Simulation summary

| Compound | Symmetry | Method | Remark | top zone-centre optical mode [cm^-1] |
|---|---|---|---|---|
| Li2GeSe3 | Imm2 | HSE | without LO-TO splitting | 360 |